Calculations on Mn<sub>3</sub>Co<sub>3</sub>S<sub>8</sub> in R-3m, No. 166 (biaxially strained by +2.4% in the (0001) plane, cell otherwise fixed) with PBE yield a ⟨d<sub>NN</sub>⟩ of 2.240 Å, a shortest bond length from Mn to its first coordination sphere of 2.381 Å and a longest center-to-vertex distance in the Mn coordination polyhedron of 2.388 Å.

With PBE+D3(BJ), we obtain for In3GaTeSe3 in P3m1 (+2.25% shear strain between [11-20] and [1-100]) a ⟨d<sub>NN</sub>⟩ of 2.644 Å, a shortest bond length from Te to its first coordination sphere of 2.799 Å and a longest center-to-vertex distance in the Te coordination polyhedron of 2.799 Å.

Calculations on Ca<sub>2</sub>Cr<sub>2</sub>O<sub>5</sub> in Pbam, No. 55 (biaxially strained by +2% in the (001) plane, cell otherwise fixed) with r2SCAN (remark: not the ground state) yield a ⟨d<sub>NN</sub>⟩ of 2.024 Å, a shortest bond length from O to its first coordination sphere of 1.881 Å and a longest center-to-vertex distance in the O coordination polyhedron of 1.971 Å.

Calculations on a sheet of Zr2PtSe6 (on the lattice of HfZr2Se6) with LDA yield a ⟨d<sub>NN</sub>⟩ of 2.559 Å, a height difference Δz between the highest and lowest atoms of 3.042 Å and an average of the 6 shortest interatomic distances from the Pt site of 2.528 Å.

With PBE+D3(BJ), we obtain for Pt<sub>3</sub>SSe<sub>5</sub> in P3m1, No. 156 (uniaxially strained by -1.5% along [11-20], zero transverse strain) a ⟨d<sub>NN</sub>⟩ of 2.490 Å, a shortest bond length from Se to its first coordination sphere of 2.498 Å and a longest center-to-vertex distance in the Se coordination polyhedron of 2.519 Å.

Calculations on PdPtGeSi in Pm, No. 6 (biaxially strained by +1.5% in the (001) plane, cell otherwise fixed) with PBEsol yield a ⟨d<sub>NN</sub>⟩ of 2.473 Å, a shortest bond length from Si to its first coordination sphere of 2.416 Å and a longest center-to-vertex distance in the Si coordination polyhedron of 2.971 Å.

With PBE, we obtain for a sheet of ordered VSe<sub>1.5</sub>Te<sub>0.5</sub> (-2.4% equibiaxial in-plane strain) a ⟨d<sub>NN</sub>⟩ of 2.512 Å, a height difference Δz between the highest and lowest atoms of 3.514 Å, a shortest bond length from Te to its first coordination sphere of 2.707 Å and a longest center-to-vertex distance in the Te coordination polyhedron of 2.728 Å.

With r2SCAN, we obtain for ordered In<sub>0.4</sub>Ga<sub>0.2</sub>Al<sub>0.4</sub>Sb in Cm, No. 8 (biaxially strained by -4.5% in the (001) plane, cell otherwise fixed) a ⟨d<sub>NN</sub>⟩ of 2.619 Å, a shortest bond length from Al to its first coordination sphere of 2.584 Å and a longest center-to-vertex distance in the Al coordination polyhedron of 2.615 Å.

With PBE, we obtain for ordered SnS<sub>0.8</sub>Se<sub>0.2</sub> in Immm, No. 71 (biaxially strained by +2% in the (001) plane, cell otherwise fixed) a ⟨d<sub>NN</sub>⟩ of 2.954 Å, a shortest bond length from Se to its first coordination sphere of 3.008 Å and a longest center-to-vertex distance in the Se coordination polyhedron of 3.037 Å.

Calculations on AlZnInO<sub>4</sub> in R3m, No. 160 (cell parameters taken from ScZnInO<sub>4</sub>) with PBEsol yield a ⟨d<sub>NN</sub>⟩ of 2.020 Å and an average of the 5 shortest interatomic distances from the Al site of 1.949 Å.

Calculations on Ca5Bi3 in P63/mcm (on the lattice of Ba5Bi3) with PBEsol yield a ⟨d<sub>NN</sub>⟩ of 3.461 Å and an average Ca-site bond length (first coordination sphere) of 3.796 Å.

Calculations on ScP in Fm-3m (on the lattice of ScAs) with PBE yield a ⟨d<sub>NN</sub>⟩ of 2.741 Å and an average of the 6 shortest interatomic distances from the P site of 2.741 Å.

With PBE+D3(BJ), we obtain for TaMoAs2Cl2 in Cm (+2.4% uniaxial strain along [001], other dimensions held) a ⟨d<sub>NN</sub>⟩ of 2.493 Å, a shortest bond length from Cl to its first coordination sphere of 2.461 Å and a longest center-to-vertex distance in the Cl coordination polyhedron of 2.505 Å.

With PBE, we obtain for Ga3P2N in Cc (-2.4% uniaxial strain along [010], other dimensions held) a ⟨d<sub>NN</sub>⟩ of 2.106 Å, a shortest bond length from P to its first coordination sphere of 2.326 Å and a longest center-to-vertex distance in the P coordination polyhedron of 2.401 Å.

With PBEsol, we obtain for PbSiCSn in Cm a ⟨d<sub>NN</sub>⟩ of 2.260 Å, a shortest bond length from C to its first coordination sphere of 1.861 Å and a longest center-to-vertex distance in the C coordination polyhedron of 1.892 Å.

With rev-vdW-DF2, we obtain for GaBNSb in Pmm2 (on the lattice of AlBNSb) a ⟨d<sub>NN</sub>⟩ of 1.791 Å and an average Ga-site bond length (first coordination sphere) of 1.967 Å.

Calculations on ordered PbSnS<sub>1.2</sub>Te<sub>0.8</sub> in Cm, No. 8 (biaxially strained by +2.4% in the (100) plane, cell otherwise fixed) with PBEsol yield a ⟨d<sub>NN</sub>⟩ of 2.884 Å, a shortest bond length from Te to its first coordination sphere of 3.043 Å and a longest center-to-vertex distance in the Te coordination polyhedron of 3.442 Å.

Calculations on Bi<sub>2</sub>O<sub>2</sub>Te in R-3m, No. 166 (cell parameters taken from Bi<sub>2</sub>O<sub>2</sub>Se) with PBE+D3(BJ) yield a ⟨d<sub>NN</sub>⟩ of 2.475 Å and an average of the 6 shortest interatomic distances from the Te site of 3.167 Å.

With PBEsol, we obtain for a sheet of HfTaSn<sub>2</sub>S<sub>8</sub> (+1.5% equibiaxial in-plane strain) a ⟨d<sub>NN</sub>⟩ of 2.511 Å, a height difference Δz between the highest and lowest atoms of 2.973 Å, a shortest bond length from Hf to its first coordination sphere of 2.537 Å and a longest center-to-vertex distance in the Hf coordination polyhedron of 2.578 Å.

With PBEsol, we obtain for BaPbZr<sub>2</sub>O<sub>6</sub> in I4mm, No. 107 (uniaxially strained by +1% along [100], zero transverse strain) a ⟨d<sub>NN</sub>⟩ of 2.189 Å, a shortest bond length from Ba to its first coordination sphere of 2.873 Å and a longest center-to-vertex distance in the Ba coordination polyhedron of 3.079 Å.

Calculations on Mn<sub>2</sub>RuPtAs<sub>2</sub> in Pmn2<sub>1</sub>, No. 31 (cell parameters taken from Mn<sub>2</sub>RuPtP<sub>2</sub>) with PBEsol yield a ⟨d<sub>NN</sub>⟩ of 2.336 Å and an average of the 9 shortest interatomic distances from the As site of 2.483 Å.

With PBE+D3(BJ), we obtain for CaCdBr<sub>4</sub> in P2/m, No. 10 (uniaxially strained by +3% along [001], zero transverse strain) a ⟨d<sub>NN</sub>⟩ of 2.836 Å, a shortest bond length from Ca to its first coordination sphere of 2.886 Å and a longest center-to-vertex distance in the Ca coordination polyhedron of 2.933 Å.

Calculations on CuInO<sub>2</sub> in P3m1, No. 156 (uniaxially strained by +3% along [0001], zero transverse strain) with PBEsol yield a ⟨d<sub>NN</sub>⟩ of 2.067 Å, a shortest bond length from O to its first coordination sphere of 2.014 Å and a longest center-to-vertex distance in the O coordination polyhedron of 2.262 Å.

Calculations on TiVO4 in I-4m2 (+1.5% biaxial strain in the (001) plane, other dimensions held) with LDA yield a ⟨d<sub>NN</sub>⟩ of 1.914 Å, a shortest bond length from Ti to its first coordination sphere of 1.930 Å and a longest center-to-vertex distance in the Ti coordination polyhedron of 1.987 Å.

With PBEsol, we obtain for ordered GaP<sub>0.5</sub>Sb<sub>0.5</sub> in P-4m2, No. 115 (cell parameters taken from Ga<sub>2</sub>AsSb) a ⟨d<sub>NN</sub>⟩ of 2.512 Å and an average of the 4 shortest interatomic distances from the P site of 2.468 Å.

With PBEsol, we obtain for MnFe<sub>3</sub>N in P4/mmm, No. 123 ([001]–[110] shear strain: +6.75%) a ⟨d<sub>NN</sub>⟩ of 2.001 Å, a shortest bond length from Mn to its first coordination sphere of 1.832 Å and a longest center-to-vertex distance in the Mn coordination polyhedron of 1.832 Å.

With r2SCAN, we obtain for a sheet of ZrNCl (+1.5% uniaxial strain in its plane, at right angles to a shortest lattice vector, other dimensions held) a ⟨d<sub>NN</sub>⟩ of 2.349 Å, a height difference Δz between the highest and lowest atoms of 6.188 Å, a shortest bond length from Zr to its first coordination sphere of 2.146 Å and a longest center-to-vertex distance in the Zr coordination polyhedron of 2.157 Å.

Calculations on ordered Cd<sub>0.5</sub>Mg<sub>0.5</sub>S<sub>0.5</sub>Se<sub>0.5</sub> in P3m1, No. 156 (uniaxially strained by +1.5% along [1-100], zero transverse strain) with PBE yield a ⟨d<sub>NN</sub>⟩ of 2.545 Å, a shortest bond length from Cd to its first coordination sphere of 2.581 Å and a longest center-to-vertex distance in the Cd coordination polyhedron of 2.684 Å.

Calculations on MnTe<sub>2</sub> in Pa-3, No. 205 (biaxially strained by +3% in the (110) plane, cell otherwise fixed) with PBE yield a ⟨d<sub>NN</sub>⟩ of 2.775 Å, a shortest bond length from Te to its first coordination sphere of 2.755 Å and a longest center-to-vertex distance in the Te coordination polyhedron of 2.818 Å.

With PBEsol, we obtain for PbSe in Fm-3m (on the lattice of SnSe) a ⟨d<sub>NN</sub>⟩ of 2.969 Å and an average of the 6 shortest interatomic distances from the Pb site of 2.969 Å.

With PBEsol, we obtain for ordered Ba<sub>0.5</sub>Sr<sub>0.5</sub>HfO<sub>3</sub> in P4/mmm, No. 123 (biaxially strained by +1.5% in the (110) plane, cell otherwise fixed) a ⟨d<sub>NN</sub>⟩ of 2.245 Å, a shortest bond length from Hf to its first coordination sphere of 2.063 Å and a longest center-to-vertex distance in the Hf coordination polyhedron of 2.123 Å.

Calculations on ordered Sn<sub>0.125</sub>Si<sub>0.875</sub> in P-4m2, No. 115 (cell parameters taken from GeSi<sub>7</sub>) with PBEsol yield a ⟨d<sub>NN</sub>⟩ of 2.347 Å and an average of the 4 shortest interatomic distances from the Sn site of 2.494 Å.